{"compound": "trigonal ReMo3S7Te", "space_group": "P3m1", "method": "optB88-vdW", "density of states within about 0.4 eV of the Fermi level [states/eV per atom]": 0.193}
{"compound": "Sn2GeSiO8", "space_group": "Cmm2", "system": "neutral O vacancy (site 3 of 4), 24-atom cell, from the pure elements", "method": "PBE", "remark": "doubtful: it includes the strain energy of another functional's geometry", "defect formation energy [eV]": 3.33}
{"compound": "BiSbSeTe2", "space_group": "R3m", "method": "PBE+D3(BJ)", "shear modulus (Hill average) [GPa]": 24.43, "Young's modulus (Hill average) [GPa]": 60.55, "elastic constant C11 [GPa]": 82.58, "elastic constant C12 [GPa]": 19.95, "elastic constant C13 [GPa]": 26.13}
{"compound": "HfZr2CN2", "space_group": "Immm", "system": "(010) surface, 9.2 Å film", "method": "MACE-MPA-0 (machine-learned potential)", "surface energy [J/m2]": 1.69}
{"compound": "ferroelectric LiNbO3", "space_group": "R3c", "system": "(11-20) surface, 10.4 Å film", "method": "HSE06@PBE", "calculated smallest direct gap [eV]": 5.035, "observed": "bulk LiNbO3 (R3c): smallest direct gap 4.3 eV (single crystal, 298 K, direct transition)"}
{"compound": "Sn2ZnO3", "space_group": "C2/m", "system": "(100) surface, 8.9 Å film", "method": "PBEsol", "electron affinity [eV]": 3.06}
{"compound": "alpha-cristobalite GeO2", "space_group": "P41212", "system": "(100) surface, 7.4 Å film", "method": "PBEsol", "surface energy [J/m2]": 0.42}
{"compound": "monoclinic Al2GaInN4 (0 1 0)", "space_group": "Cm", "system": "8.1 Å thick layer", "method": "HSE06@PBE", "ionization energy [eV]": 6.32}
{"compound": "orthorhombic NbScSe2Te2", "space_group": "Pmn2_1", "system": "ultrathin sheet, layer count 1", "method": "PBE+D3(BJ)", "energy of formation [eV/atom]": -0.73}
{"compound": "monoclinic InScN2 (0 1 0)", "space_group": "C2/m", "system": "8.1 Å thick layer", "method": "r²SCAN", "ionization energy [eV]": 4.25}
{"compound": "AgInSe2", "space_group": "P4/nmm", "system": "(100) surface, 5.9 Å film", "method": "PBEsol+D3(BJ)", "density of states within about 0.2 eV of the Fermi level [states/eV per atom]": 0.590}
{"compound": "orthorhombic BiAlNi6", "space_group": "Pmm2", "method": "MACE-MPA-0 (machine-learned potential)", "volume [Å³/atom]": 12.6}